{"compound": "Al6AsSb5", "space_group": "C2", "method": "PET-MAD-S 1.6 (machine-learned potential)", "formation energy [eV per atom]": -0.31}
{"compound": "LaBiO4", "space_group": "C2/c", "method": "r2SCAN meta-GGA", "formation energy [eV per atom]": -2.16}
{"compound": "Mo3W3Ir4Ni2", "space_group": "Imm2", "method": "HSE06 hybrid DFT", "remark": "doubtful: it includes the strain energy of another functional's geometry", "formation energy [eV per atom]": 0.02}
{"compound": "TiCdInCl₆", "space_group": "No. 149", "method": "HSE06 hybrid DFT", "formation energy [eV per atom]": -1.46}
{"compound": "In₂Al₂GaBP₆", "space_group": "No. 8", "method": "PBEsol+D3(BJ)", "remark": "doubtful: it includes the strain energy of another functional's geometry", "formation energy [eV per atom]": -0.22}
{"compound": "Zn₆CuRuSr₂", "space_group": "No. 12", "method": "HSE06 hybrid DFT", "remark": "doubtful: it includes the strain energy of another functional's geometry", "formation energy [eV per atom]": -0.15}
{"compound": "Rh₃FeSc₄", "space_group": "No. 139", "method": "r2SCAN meta-GGA", "formation energy [eV per atom]": -0.78}
{"compound": "VNa₂KO₄", "space_group": "No. 121", "method": "r2SCAN meta-GGA", "formation energy [eV per atom]": -2.36}
{"compound": "Li₄K₂SbAs", "space_group": "No. 25", "method": "r2SCAN meta-GGA", "formation energy [eV per atom]": -0.70}
{"compound": "Bi₂Ge₃O₉", "space_group": "No. 176", "method": "r2SCAN meta-GGA", "formation energy [eV per atom]": -1.65}
{"compound": "Zr4InGe", "space_group": "P4/mcc", "method": "r2SCAN+D3(BJ)-ATM", "formation energy [eV per atom]": -0.54}
{"compound": "VF3", "space_group": "Pnma", "method": "r2SCAN+rVV10", "formation energy [eV per atom]": -3.30, "lab value": "VF3 (R-3c): formation enthalpy -1297 kJ/mol (298.15 K)"}
{"compound": "ordered Ti₂In₀.₅Ga₀.₅", "space_group": "No. 12", "method": "DFT (PBEsol)", "formation energy [eV per atom]": -0.28}
{"compound": "NiCoFe₈Mn₄", "space_group": "No. 5", "method": "DFT (PBEsol)", "remark": "doubtful: it relaxed to a cell whose proportions differ from the given one's by over 8%", "formation energy [eV per atom]": 0.00}
{"compound": "SnYBa₂O₆", "space_group": "No. 225", "method": "OFR2", "formation energy [eV per atom]": -2.64}
{"compound": "Cd₃ZnSSeTe₂", "space_group": "No. 6", "method": "r2SCAN meta-GGA", "remark": "doubtful: it includes the strain energy of another functional's geometry", "formation energy [eV per atom]": -0.64}
{"compound": "Nb4VGa3", "space_group": "I4/mcm", "method": "DFT (PBEsol)", "formation energy [eV per atom]": -0.36}
{"compound": "InPt₂La₂", "space_group": "No. 127", "method": "MS0", "remark": "doubtful: it includes the strain energy of another functional's geometry", "formation energy [eV per atom]": -1.08}
{"compound": "InZr₆C", "space_group": "No. 148", "method": "HSE06 hybrid DFT", "remark": "doubtful: it includes the strain energy of another functional's geometry", "formation energy [eV per atom]": -0.36}
{"compound": "SnAg₂STe₂", "space_group": "No. 36", "method": "DFT (PBEsol)", "formation energy [eV per atom]": -0.11}
{"compound": "In₂Pd", "space_group": "No. 140", "method": "DFT (PBEsol)", "formation energy [eV per atom]": -0.42}
{"compound": "ordered W₀.₈Mo₀.₂C", "space_group": "No. 187", "method": "DFT (PBEsol)", "formation energy [eV per atom]": -0.24}
{"compound": "Pt₃TeS₄Se", "space_group": "No. 146", "system": "2D form, number of layers: 1", "method": "r2SCAN+D3(BJ)", "formation energy [eV per atom]": -0.36}
{"compound": "Cd₄MgS₃Te₂", "space_group": "No. 119", "method": "PET-OMat-S+D3(BJ) (machine-learned potential)", "formation energy [eV per atom]": -0.62}